Relaxed structures from a DFT study of the etch step (*N)2(*NH)SiH + HF(g) → (*N)(*NH)SiHF + *NH (HF breaking the Si-N back bond (to *N)) on β-Si3N4(0001) with 6.0 Si-H and 6.0 NH per nm²

They can include metastable forms, forms that only their symmetry keeps from distorting, and reference structures, such as a clean host or a free molecule. Many lattices were held, and may come from another functional. Learned potentials proposed many of the starting structures, and made any amorphous part.

A slab (1 F, 37 H, 60 N and 45 Si atoms), relaxed in r2SCAN+rVV10 with the first 60 atoms held:
143
Lattice="13.1581 0 0 -6.5791 11.3953 0 0 0 22.5" pbc="T T F"
H 10.907 0.976 6
H 6.859 1.361 6
H 1.971 1.461 6
H 4.328 4.775 6
H 0.28 5.159 6
H 8.55 5.26 6
H -2.251 8.573 6
H 6.859 8.958 6
H 1.971 9.058 6
H 4.546 1.866 6.36
H -0.657 2.727 6.36
H 9.269 3.005 6.359
H -2.033 5.664 6.36
H 5.922 6.525 6.36
H 2.689 6.803 6.359
H 4.546 9.463 6.36
H -0.657 10.323 6.36
H -3.89 10.602 6.359
N 8.772 0 7.197
Si 10.487 0.212 7.197
Si 7.731 1.379 7.197
Si 1.52 2.207 7.197
N -0.203 2.392 7.197
N 4.609 2.426 7.197
N 8.752 2.779 7.197
N 2.193 3.798 7.197
Si 3.908 4.011 7.197
Si 1.152 5.177 7.197
Si 8.099 6.006 7.197
N -1.97 6.225 7.197
N 6.376 6.191 7.197
N 2.173 6.577 7.197
N -4.386 7.597 7.197
Si -2.672 7.809 7.197
Si 7.731 8.975 7.197
Si 1.52 9.804 7.197
N -0.203 9.989 7.197
N 4.609 10.023 7.197
N -4.406 10.375 7.197
N 4.386 0 8.649
N 10.985 1.02 8.649
N 1.97 1.372 8.649
N 6.783 1.406 8.649
Si 5.059 1.591 8.649
Si -1.152 2.42 8.649
Si 9.251 3.586 8.649
N -2.193 3.799 8.649
N 4.406 4.818 8.649
N 0.203 5.205 8.649
N 8.549 5.171 8.649
Si -1.52 5.389 8.649
Si 5.427 6.218 8.649
Si 2.672 7.384 8.649
N 4.386 7.597 8.649
N -2.173 8.617 8.649
N 1.97 8.969 8.649
N 6.782 9.003 8.649
Si 5.059 9.188 8.649
Si -1.152 10.017 8.649
Si -3.908 11.183 8.649
N 8.774 0.016 10.113
Si 10.494 0.211 10.1
Si 7.738 1.4 10.098
Si 1.504 2.207 10.087
N -0.22 2.398 10.107
N 4.635 2.424 10.099
N 8.774 2.795 10.109
N 2.189 3.795 10.141
Si 3.906 3.998 10.1
Si 1.162 5.185 10.098
Si 8.085 5.994 10.099
N -1.963 6.211 10.102
N 6.352 6.164 10.114
N 2.181 6.594 10.104
N 8.768 7.58 10.11
Si -2.675 7.796 10.091
Si 7.74 8.966 10.089
Si 1.516 9.825 10.085
N -0.211 9.985 10.1
N 4.619 10.015 10.102
N -4.383 10.353 10.089
N 2.084 1.326 11.409
N 10.979 1.022 11.545
N 6.788 1.419 11.543
N 0.216 5.216 11.544
N 8.576 5.178 11.536
Si 2.681 7.435 11.543
N -2.199 8.616 11.53
N 2.003 9.013 11.518
N 6.795 8.971 11.528
Si -3.875 11.148 11.544
Si 5.067 1.587 11.563
Si -1.131 2.4 11.6
Si 9.27 3.595 11.577
N 4.33 4.82 11.564
Si -1.507 5.4 11.57
Si 5.405 6.188 11.579
Si 5.086 9.192 11.564
Si -1.141 9.983 11.571
N -2.157 3.798 11.705
N 4.398 7.601 11.671
N -2.159 11.374 11.689
H 2.44 1.95 12.123
H 0.067 1.125 12.944
N 4.474 2.465 12.928
N -1.99 6.296 12.95
N 4.615 10.097 12.948
N -4.467 10.34 12.94
Si 10.462 0.256 13.018
Si 7.701 1.362 13.013
N -0.136 2.129 12.991
N 8.726 2.738 12.961
Si 3.82 4.047 13.038
Si 1.094 5.305 13.023
Si 8.141 5.986 13.007
N 6.433 6.138 12.952
N 2.134 6.634 12.952
Si -2.694 7.858 13.008
Si 7.702 8.945 13.005
Si 1.573 9.794 13.004
N -0.132 9.92 12.956
N 8.76 0.005 13.149
N 8.763 7.593 13.152
N 2.09 3.916 13.343
H 4.298 1.861 13.724
H 9.276 2.929 13.79
H -2.061 5.729 13.787
H 5.974 6.406 13.814
H 2.674 6.841 13.782
H 4.601 9.549 13.8
H -0.594 10.24 13.799
H -4.12 10.723 13.811
Si 1.069 2.73 14.05
H 0.129 5.335 14.142
H 10.921 1.014 14.197
H 6.773 1.387 14.165
H 4.372 4.807 14.181
H 8.585 5.193 14.173
H -2.223 8.641 14.168
H 2.044 9.009 14.164
H 6.788 8.976 14.168
F 1.985 1.473 14.473
H 0.497 3.208 15.319

A slab (1 F, 37 H, 60 N and 45 Si atoms), relaxed in r2SCAN+rVV10 with the first 60 atoms held:
143
Lattice="13.1581 0 0 -6.5791 11.3953 0 0 0 22.5" pbc="T T F"
H 10.907 0.976 6
H 6.859 1.361 6
H 1.971 1.461 6
H 4.328 4.775 6
H 0.28 5.159 6
H 8.55 5.26 6
H -2.251 8.573 6
H 6.859 8.958 6
H 1.971 9.058 6
H 4.546 1.866 6.36
H -0.657 2.727 6.36
H 9.268 3.005 6.359
H -2.033 5.664 6.36
H 5.922 6.525 6.36
H 2.69 6.803 6.359
H 4.546 9.463 6.36
H -0.657 10.323 6.36
H -3.89 10.602 6.359
N 8.772 0 7.197
Si 10.487 0.212 7.197
Si 7.731 1.378 7.197
Si 1.52 2.207 7.197
N -0.203 2.392 7.197
N 4.609 2.426 7.197
N 8.752 2.779 7.197
N 2.193 3.798 7.197
Si 3.908 4.011 7.197
Si 1.152 5.177 7.197
Si 8.099 6.006 7.197
N -1.97 6.225 7.197
N 6.376 6.19 7.197
N 2.173 6.577 7.197
N -4.386 7.597 7.197
Si -2.672 7.809 7.197
Si 7.731 8.975 7.197
Si 1.52 9.804 7.197
N -0.203 9.989 7.197
N 4.609 10.023 7.197
N -4.406 10.375 7.197
N 4.386 0 8.649
N 10.985 1.02 8.649
N 1.97 1.372 8.649
N 6.782 1.406 8.649
Si 5.059 1.591 8.649
Si -1.152 2.42 8.649
Si 9.251 3.586 8.649
N -2.193 3.798 8.649
N 4.406 4.818 8.649
N 0.203 5.205 8.649
N 8.549 5.171 8.649
Si -1.52 5.39 8.649
Si 5.427 6.218 8.649
Si 2.672 7.384 8.649
N 4.386 7.597 8.649
N -2.173 8.617 8.649
N 1.97 8.969 8.649
N 6.782 9.003 8.649
Si 5.059 9.188 8.649
Si -1.152 10.017 8.649
Si -3.908 11.183 8.649
N 8.775 0.016 10.117
Si 10.494 0.213 10.101
Si 7.732 1.397 10.099
Si 1.509 2.207 10.098
N -0.219 2.415 10.119
N 4.602 2.412 10.098
N 8.765 2.793 10.106
N 2.187 3.797 10.128
Si 3.9 3.999 10.099
Si 1.159 5.185 10.099
Si 8.081 5.996 10.098
N -1.965 6.215 10.098
N 6.35 6.169 10.112
N 2.179 6.594 10.103
N 8.766 7.576 10.109
Si -2.679 7.8 10.09
Si 7.744 8.963 10.085
Si 1.513 9.823 10.086
N -0.213 9.991 10.099
N 4.618 10.018 10.103
N -4.352 10.323 10.077
N 1.937 1.281 11.461
N 6.778 1.417 11.538
N 0.209 5.213 11.543
N 8.559 5.182 11.537
Si 2.672 7.432 11.546
N -2.202 8.62 11.529
N 1.988 9.01 11.522
N 6.793 8.974 11.524
Si -3.888 11.146 11.54
N 10.981 1.031 11.553
Si 5.054 1.598 11.571
Si -1.146 2.428 11.588
Si 9.248 3.602 11.57
N 4.341 4.816 11.555
Si -1.514 5.404 11.566
Si 5.402 6.189 11.576
Si 5.085 9.187 11.559
Si -1.159 9.998 11.561
N -2.187 3.809 11.675
N 4.39 7.6 11.668
N -2.182 11.391 11.662
H 1.135 1.217 12.086
N 4.511 2.469 12.945
N -1.993 6.297 12.947
N 2.125 6.628 12.95
N -0.154 9.947 12.949
N 4.599 10.085 12.945
N -4.464 10.333 12.934
Si 10.445 0.236 12.997
Si 7.687 1.365 13.012
N 8.714 2.738 12.953
Si 3.833 4.035 13.025
Si 1.089 5.289 13.024
Si 8.132 5.992 13.007
N 6.426 6.149 12.952
Si -2.697 7.861 13.007
Si 7.698 8.947 13.003
Si 1.549 9.793 13.003
N 8.75 0.004 13.148
N -0.211 2.302 13.069
N 8.76 7.594 13.152
N 2.11 3.917 13.314
H 4.188 1.838 13.671
H -0.893 1.938 13.741
H 9.195 2.995 13.806
H -2.046 5.737 13.789
H 5.959 6.395 13.816
H 2.689 6.804 13.772
H 4.542 9.523 13.786
H -0.617 10.256 13.795
H -4.139 10.739 13.802
Si 1.166 2.7 14.021
H 10.902 0.995 14.192
H 6.775 1.388 14.174
H 4.367 4.822 14.161
H 8.574 5.195 14.172
H 0.143 5.327 14.158
H -2.224 8.639 14.169
H 2.005 9.01 14.17
H 6.782 8.982 14.164
F 2.098 1.435 14.381
H 0.632 3.053 15.353
